First-principles data

r²SCAN predicts that Zr (P6<sub>3</sub>/mmc) ([2-1-10] tensile deformation with full transverse and shear relaxation) has a true stress at 1% tensile strain of 1.11 GPa, a true stress at 2.5% tensile strain of 2.65 GPa, a true stress at 3.8% tensile strain of 3.60 GPa, a true stress at 4.4% tensile strain of 3.89 GPa, a true stress at 5% tensile strain of 4.03 GPa and a true stress at 5.3% tensile strain of 4.03 GPa. optB88-vdW predicts that Sb2Te3 (R-3m) (tetradymite structure, in tension along [10-10], other stresses relaxed) has a true stress at 1% tensile strain of 0.50 GPa, a true stress at 2.5% tensile strain of 1.21 GPa and a true stress at 5% tensile strain of 2.31 GPa. RPBE gives CuAl<sub>2</sub> (I4/mcm) (C16-type, [100] tensile loading, transverse and shear stresses relaxed) a true stress at 11.2% tensile strain of 10.2 GPa, a true stress at 11.9% tensile strain of 10.1 GPa and a true stress at 12.5% tensile strain of 9.48 GPa. r²SCAN gives WC (P-6m2) (WC-type phase, stretched in the [0001] direction under uniaxial stress conditions) (remark: past the first instability in r2SCAN) a true stress at 15% tensile strain of 93.6 GPa, a true stress at 17.5% tensile strain of 101.4 GPa, a true stress at 20% tensile strain of 106.8 GPa, a true stress at 22.5% tensile strain of 110.0 GPa, a true stress at 25% tensile strain of 111.4 GPa and a true stress at 27.5% tensile strain of 111.9 GPa. GGA-PBEsol gives Mo<sub>5</sub>Si<sub>3</sub> (I4/mcm) (W<sub>5</sub>Si<sub>3</sub>-type phase, stretched in the [110] direction under uniaxial stress conditions) (remark: past the first instability in r2SCAN) a true stress at 27.5% tensile strain of 26.9 GPa. GGA-PBEsol gives FeAl (Pm-3m) ([110] tensile deformation with full transverse and shear relaxation) (remark: past the first instability in r2SCAN) a true stress at 22.5% tensile strain of 37.4 GPa, a true stress at 25% tensile strain of 38.1 GPa, a true stress at 27.5% tensile strain of 38.4 GPa, a true stress at 30% tensile strain of 38.2 GPa, a true stress at 32.5% tensile strain of 37.6 GPa and a true stress at 35% tensile strain of 36.8 GPa. RPBE predicts that NiGe (Pnma) (MnP-type, b < a < c, uniaxial tension along [100], all other stress components relaxed) has a true stress at 27.5% tensile strain of 10.3 GPa. GGA-PBEsol predicts that GaSb (F-43m) (under a constant hydrostatic pressure of 4 GPa, in tension along [100], other stresses relaxed, stress and strain counted from the hydrostatic state) has a true stress at 1% tensile strain of 0.62 GPa, a true stress at 2.5% tensile strain of 1.60 GPa, a true stress at 5% tensile strain of 3.33 GPa, a true stress at 7.5% tensile strain of 5.11 GPa, a true stress at 10% tensile strain of 6.87 GPa and a true stress at 12.5% tensile strain of 8.55 GPa. GGA-PBEsol predicts that an ordered alloy with Pt on 1 of 16 Ru sites in Ru (P63/mmc) (neutral Ru15Pt cell of symmetry P-6m2, in tension along [0001], other stresses relaxed) has a true stress at 1% tensile strain of 5.88 GPa, a true stress at 2.5% tensile strain of 14.1 GPa, a true stress at 5% tensile strain of 26.2 GPa, a true stress at 7.5% tensile strain of 35.8 GPa, a true stress at 8.8% tensile strain of 39.1 GPa and a true stress at 9.4% tensile strain of 40.3 GPa. r²SCAN predicts that CuBe (Pm-3m) (in tension along [111], other stresses relaxed) (remark: past the first instability in r2SCAN) has a true stress at 27.5% tensile strain of 27.7 GPa and a true stress at 30% tensile strain of 26.9 GPa. RPBE predicts that an ordered alloy formed by replacing 1 out of every 16 W atoms with Y in W (Im-3m) (charge-neutral W<sub>15</sub>Y cell with Pm-3m symmetry, uniaxial tensile loading along [100], all other stress components relaxed to zero) has a true stress at 15% tensile strain of 23.9 GPa and a true stress at 17.5% tensile strain of 23.2 GPa. r²SCAN+rVV10 gives HfS<sub>2</sub> (P-3m1) (1T, tension along [2-1-10], other stresses relaxed) (remark: past the first instability in r2SCAN+rVV10) a true stress at 15% tensile strain of 15.3 GPa, a true stress at 17.5% tensile strain of 16.9 GPa, a true stress at 20% tensile strain of 18.4 GPa, a true stress at 22.5% tensile strain of 19.6 GPa, a true stress at 23.8% tensile strain of 20.1 GPa and a true stress at 25% tensile strain of 20.4 GPa. RPBE gives BeO (P63mc) (wurtzite structure, in tension along [2-1-10], other stresses relaxed) a true stress at 15% tensile strain of 34.7 GPa, a true stress at 17.5% tensile strain of 37.1 GPa and a true stress at 20% tensile strain of 38.7 GPa. RPBE gives VAl<sub>3</sub> (I4/mmm) (D0₂₂, ideal tension in [001], relaxed transverse and shear stresses) (remark: past the first instability in r2SCAN) a true stress at 17.5% tensile strain of 25.6 GPa, a true stress at 20% tensile strain of 26.8 GPa, a true stress at 22.5% tensile strain of 27.4 GPa, a true stress at 25% tensile strain of 27.6 GPa, a true stress at 27.5% tensile strain of 27.4 GPa and a true stress at 30% tensile strain of 26.8 GPa. RPBE predicts that GeTe (R3m) (polar rhombohedral structure, [2-1-13] uniaxial tension, remaining stresses fully relaxed) has a true stress at 1% tensile strain of 0.17 GPa, a true stress at 2.5% tensile strain of 0.40 GPa, a true stress at 5% tensile strain of 0.61 GPa, a true stress at 6.2% tensile strain of 0.68 GPa, a true stress at 7.5% tensile strain of 0.72 GPa and a true stress at 8.7% tensile strain of 0.72 GPa. GGA-PBEsol predicts that Ti2AlN (P63/mmc) (MAX-phase structure, in tension along [0001], other stresses relaxed) has a true stress at 15% tensile strain of 27.6 GPa, a true stress at 17.5% tensile strain of 29.1 GPa, a true stress at 20% tensile strain of 29.7 GPa, a true stress at 22.5% tensile strain of 29.5 GPa and a true stress at 25% tensile strain of 28.7 GPa. GGA-PBEsol predicts that an ordered alloy formed by replacing 1 out of every 16 Cu atoms with Mo in Cu (Fm-3m) (Cu<sub>15</sub>Mo, no net charge, symmetry Im-3m, stretched along [110], other stresses zero) has a true stress at 7.5% tensile strain of 4.85 GPa, a true stress at 7.8% tensile strain of 4.74 GPa, a true stress at 8.1% tensile strain of 4.67 GPa, a true stress at 8.8% tensile strain of 4.42 GPa and a true stress at 10% tensile strain of 3.55 GPa. GGA-PBEsol predicts that an ordered alloy formed by replacing 1 out of every 16 Mo atoms with S in Mo (Im-3m) (charge-neutral Mo<sub>15</sub>S cell with P4mm symmetry, under [100] uniaxial tensile stress, remaining stresses zero) (remark: the cell distorts with no load, and only one orientation of that was followed) has a true stress at 1% tensile strain of 3.03 GPa, a true stress at 2.5% tensile strain of 7.30 GPa, a true stress at 5% tensile strain of 13.6 GPa, a true stress at 7.5% tensile strain of 18.4 GPa, a true stress at 10% tensile strain of 21.2 GPa and a true stress at 12.5% tensile strain of 21.7 GPa. GGA-PBEsol gives TaN (P-6m2) (WC-type structure, in tension along [2-1-13], other stresses relaxed) (remark: past the first instability in r2SCAN) a true stress at 15% tensile strain of 48.2 GPa, a true stress at 17.5% tensile strain of 48.8 GPa and a true stress at 20% tensile strain of 47.8 GPa. r²SCAN predicts that TiO<sub>2</sub> (I4<sub>1</sub>/amd) (anatase, [100] tension, other stress components zero) has a true stress at 1% tensile strain of 2.40 GPa and a true stress at 2.5% tensile strain of 5.89 GPa. r²SCAN predicts that ZrN (Fm-3m) (constant hydrostatic P = 8 GPa, tension ∥ [100], other σ<sub>ij</sub> relaxed, σ and ε referenced to the state under P alone) (remark: past the first instability in r2SCAN) has a true stress at 10% tensile strain of 34.3 GPa, a true stress at 12.5% tensile strain of 36.1 GPa, a true stress at 13.4% tensile strain of 36.2 GPa, a true stress at 15% tensile strain of 35.8 GPa and a true stress at 17.5% tensile strain of 35.2 GPa. r²SCAN gives IrAl<sub>3</sub> (P6<sub>3</sub>/mmc) (Na<sub>3</sub>As-type phase, stretched in the [0001] direction under uniaxial stress conditions) a true stress at 1% tensile strain of 3.42 GPa, a true stress at 2.5% tensile strain of 8.05 GPa, a true stress at 5% tensile strain of 14.5 GPa, a true stress at 7.5% tensile strain of 19.5 GPa, a true stress at 10% tensile strain of 23.3 GPa and a true stress at 12.5% tensile strain of 26.0 GPa.